TaWMo2C4 (P-6m2), +3% uniaxial deformation along [1-100], cell otherwise fixed by DFT (PBEsol) -> average DOS within approximately ±0.2 eV of the Fermi level 0.304 states/eV per atom, E_strain 11.18 meV per atom, applied uniaxial stress (σ > 0 for tension) 10.71 GPa
CuIn (R-3m) by DFT (PBE) -> average DOS within approximately ±0.2 eV of the Fermi level 0.376 states/eV per atom, mean carrier speed at the Fermi energy 11.87 10⁵ m/s
Co3Ni3PdZn (P4mm) by DFT (PBEsol) -> average DOS within approximately ±0.2 eV of the Fermi level 1.190 states/eV per atom, DOS spin polarization near EF -72.79 %, largest local magnetic moment (spin contribution) 1.743 Bohr magnetons
CuCdGaO3 (P3m1), pressure: 8 GPa by r²SCAN+rVV10 -> average DOS within approximately ±0.2 eV of the Fermi level 0.658 states/eV per atom
Ti2Nb2CN3 (I4/mmm), applied [110]–[001] shear of +2.4% by DFT-LDA -> average DOS within approximately ±0.2 eV of the Fermi level 0.407 states/eV per atom, E_strain 2.860 meV per atom, shearing stress (τ) 3.803 GPa
CuGaF2Cl2 (P4mm) by PBE+D3(BJ) (remark: doubtful) -> average DOS within approximately ±0.2 eV of the Fermi level 0.318 states/eV per atom
Cd4SnS3Te2 (I4mm) by DFT-LDA -> average DOS within approximately ±0.2 eV of the Fermi level 0.208 states/eV per atom
ordered CdSe0.5Te0.5 (R-3m) by r²SCAN+rVV10 -> average DOS within approximately ±0.2 eV of the Fermi level 0.218 states/eV per atom, mean carrier speed at the Fermi energy 4.321 10⁵ m/s
MoSi2 (Fm-3m) by WC -> average DOS within approximately ±0.2 eV of the Fermi level 0.813 states/eV per atom, mean carrier speed at the Fermi energy 4.448 10⁵ m/s, total energy with respect to the P6222 structure 856.1 meV per atom
AuNi2 (I4/mmm) by DFT (PBE) -> average DOS within approximately ±0.2 eV of the Fermi level 1.220 states/eV per atom, mean carrier speed at the Fermi energy 2.597 10⁵ m/s, DOS spin polarization near EF -67.07 %, largest local magnetic moment (spin contribution) 0.521 Bohr magnetons
SnSi2 (Imma), pressure: 3 GPa by DFT (PBEsol) -> average DOS within approximately ±0.2 eV of the Fermi level 0.156 states/eV per atom
BaSb2 (P21/m) by DFT (PBEsol) (remark: doubtful) -> average DOS within approximately ±0.2 eV of the Fermi level 0.137 states/eV per atom